Formula  Case  Theory  Remark  Result
amorphous phase of InGaZnO4  reaction Ga-O + HBr → Ga-Br + H-O of one molecule with one Ga-O bond, at one 1.87 Å bond picked for a low transition state, with the attacked Ga bonded to 5 O, and the leaving O to 2 Ga and 1 Zn at angles of 115° and 123° to the bond  r2SCAN+rVV10  this method missed its lab check on reaction energies; a learned potential made the glass; other bonds change too; the search is unsure in glasses with a metal; the molecule falls apart with no barrier; the attacked bond doesn't fully break; includes a lasting rearrangement of the glass  reaction Gibbs energy at 25 °C and 1 bar partial pressure of each gas 0.20 eV; reaction Gibbs energy at 400 °C and 1 bar partial pressure of each gas 0.82 eV; reaction Gibbs energy at 900 °C and 1 bar partial pressure of each gas 1.62 eV
amorphous TeO2  reaction Te-O + HF → Te-F + H-O of one molecule with one Te-O bond, at one 1.91 Å bond picked as typical, with the attacked Te bonded to 3 O, and the leaving O to 2 Te at an angle of 131° to the bond  r2SCAN+rVV10  this method missed its lab check on reaction energies; a learned potential made the glass; the molecule splits at another bond first; the attacked bond doesn't fully break  reaction Gibbs energy at 25 °C and 1 bar partial pressure of each gas 0.24 eV; reaction Gibbs energy at 400 °C and 1 bar partial pressure of each gas 0.78 eV; reaction Gibbs energy at 900 °C and 1 bar partial pressure of each gas 1.46 eV
Si44O66 model of amorphous SiOₓ with x = 1.5  reaction Si-Si + H2 → Si-H + H-Si of one molecule with one Si-Si bond, at one 2.36 Å bond picked for a low transition state and for a low product, with the attacked Si bonded to 2 O and 2 Si, and the leaving Si to 2 O and 2 Si at angles of 100°, 101° and 108° to the bond  r2SCAN+rVV10  this method missed its lab check on reaction energies; the glass is a bond-switching model  reaction Gibbs energy at 25 °C and 1 bar partial pressure of each gas -0.29 eV; reaction Gibbs energy at 400 °C and 1 bar partial pressure of each gas 0.21 eV; reaction Gibbs energy at 900 °C and 1 bar partial pressure of each gas 0.88 eV
organosilica glass (SiCOH) with equimolar CH3 and Si (model composition Si22C22O33H66)  reaction Si-CH3 + HBr → Si-Br + CH4 of one molecule with one Si-CH3 bond, at one 1.84 Å bond picked as typical, with the attacked Si bonded to 3 O and 1 C, and the leaving C to 3 H and 1 Si at angles of 109°, 112° and 112° to the bond  r2SCAN+rVV10  this method missed its lab check on reaction energies; the glass is a bond-switching model  ΔG_rxn (25 °C, gas-phase byproduct, each gas at 1 bar) -0.91 eV; ΔG_rxn (400 °C, gas-phase byproduct, each gas at 1 bar) -0.87 eV; ΔG_rxn (900 °C, gas-phase byproduct, each gas at 1 bar) -0.80 eV